baddeleyite TiO$_2$ was studied in PBE, where its CBM effective mass equals 1.89 m_e. As measured, TiO2 (anatase, I41/amd) has an electron mass of 1 m_e (smallest effective mass, slightly oxygen-deficient).

Within PBE, BiCuTe$_2$ [R3m] (external pressure of 2 GPa) is found to have a density of states within about 0.2 eV of the Fermi energy of 0.361 states/eV per atom.

AgMg4As3 [P-6m2] was studied in PBEsol, where its volumetric mass density equals 4.077 g/cm^3, its mean nearest-neighbour distance equals 2.709 Å, its unit cell dimension a equals 4.566 Å, its c lattice constant equals 9.696 Å and its average distance from the Ag site to its 6 nearest neighbors equals 2.636 Å.

In3GaTe2Se2 [P3m1] (+1% uniaxial strain along [1-100], other dimensions held) was studied in HSE03, where its calculated VBM–CBM gap equals 0.59 eV.

Within PBE+D4, AlGa$_4$P$_2$As$_3$ [R3m] (-2.25% (0001) biaxial strain) is found to have a calculated minimum direct energy gap of 1.042 eV.

Fe$_3$RbF$_{10}$ [I$\bar{4}$2m] was studied in PBE+U, where its largest on-site spin moment equals 4.430 μB.

L12 SnPt$_3$ [Pm$\bar{3}$m] (external pressure of 2 GPa) was studied in PBE, where its unit cell dimension a equals 4.047 Å, its volumetric mass density equals 17.63 g/cm^3, its mean nearest-neighbour distance equals 2.862 Å, its shortest Pt–X distance (X in the first shell) equals 2.862 Å, its first-shell Pt bond distance (max.) equals 2.862 Å and its volume change equals -0.975 %. Measurements on SnPt3 (Cu3Au type (L1_2), Pm-3m) at ambient pressure find a = 3.998 Å (from Sn-rich two-phase alloys, X-ray diffraction).

Within PBE, WZrK$_2$O$_6$ [P4/mmm] (external pressure of 6 GPa) is found to have an average volume per atom of 13.1 Å3/atom.

Within vdW-DF2, Ni$_2$Sr$_3$O$_5$ [Immm] (under biaxial strain of +2.4% in the (100) plane, other dimensions fixed) (remark: doubtful) is found to have an E(ε) − E(0) of 12.89 meV atom⁻¹ and an average in-plane stress (σ$_{xx}$ + σ$_{yy}$)/2 (tensile > 0) of 5.082 GPa.

Within PET-MAD-S 1.6 (machine-learned potential), Sc5Al3N8 [R-3m] (at 8 GPa) is found to have an average volume per atom of 9.8 Å3/atom.

Within WC, Hg$_2$Pt [P4/mmm] (uniaxial [110] strain of -1.5%) is found to have a density of states within about 0.2 eV of the Fermi energy of 0.341 states/eV per atom.

Pt$_4$ZrCa [F$\bar{4}$3m] was studied in PET-OMat-S (machine-learned potential), where its VRH shear modulus G equals 69.04 GPa, its E$_{VRH}$ equals 182.0 GPa, its elastic modulus C$_{11}$ equals 242.8 GPa, its elastic modulus C$_{12}$ equals 128.9 GPa and its elastic modulus C$_{44}$ equals 78.52 GPa.

NiPdPtMn [Pmmm] (at the lattice parameters of MnCoPdNi) was studied in LDA, where its density of states within about 0.2 eV of the Fermi energy equals 1.023 states/eV per atom, its ⟨v$_F$⟩ equals 2.815 10⁵ m/s, its spin polarization ratio near the Fermi energy equals 18.90 % and its largest on-site spin moment equals 3.204 μB.

Within PBE, HfGeSi$_2$O$_8$ [P3m1] is found to have an average volume per atom of 21.2 Å3/atom.

Ge3C [P3m1] was studied in PBE (remark: without LO-TO splitting), where its maximum zone-center phonon frequency (no LO-TO splitting) equals 712 1/cm.

Within rev-vdW-DF2, TaNbTe$_4$ [P$\bar{6}$m2] is found to have an average volume per atom of 26.9 Å3/atom.